crystal  symmetry  case  theory  result  measured
Ir3O8W  P2/m  -  PET-OMat-S (machine-learned potential)  average volume per atom 11.3 Å³ per atom  -
AsNbSi  -  slab model of the (100) surface, ~10 Å thick, outermost As replaced by Sn  r2SCAN  DOS near EF (about ±0.2 eV) 0.459 states/eV per atom  -
ordered NbAs0.5P0.5  Pc  (0 1 0) facet, 4.8 Å thick film  r2SCAN+D3(BJ)-ATM  workfunction 4.72 eV  -
ordered Zr0.5Ti0.5Si2  Amm2  (0 1 0) facet, 9.0 Å thick film  PBEsol  average distance from each atom to its closest neighbor 2.500 Å; film thickness measured between the outermost atomic centers 7.585 Å; shortest nearest-neighbor distance 2.370 Å  -
Al2As3GaInSb  Cm  (0 1 0) facet, 10.4 Å thick film  PBE0@PBE  calculated smallest valence-to-conduction band gap at the same k-point 2.309 eV  -
Cu4TiP2As2  P4/mmm  -  PBEsol  DOS near EF (about ±0.4 eV) 0.536 states/eV per atom  -
GeHSn  -  two-dimensional (2D) nanosheet, F substitution at the outermost H sites  PBE+SOC  ionization potential (IP) 6.73 eV  -
BaO6SrZr2  Imm2  F substitutional on O (site 3 of 3), 8.33% F-doped  LDA  calculated largest energy gap near the Fermi level 3.499 eV; calculated energy separation between the highest filled and lowest empty states 0.000 eV  -
alpha-PbO2-type GeO2  Pbcn  (010) surface, 10.8 Å film  PBEsol  calculated VBM–CBM gap 1.25 eV  bulk GeO2 (rutile, P42/mnm): band gap = 4.68 eV
Co7Ge6Hf4  Im-3m  neutral Co-site vacancy (4-fold site), supercell size: 34 atoms, reference: pure elements  PBEsol  E_f 1.85 eV  -
C15 ScAl2  Fd-3m  Mg substituting for Sc, 1 in 8  rSCAN  DOS near EF (about ±0.4 eV) 0.467 states/eV per atom  -
ordered Ge1.5Si1.5N4  C2  -  PBE  lattice parameter a 9.430 Å; lattice parameter b 6.686 Å; lattice parameter c 6.620 Å  -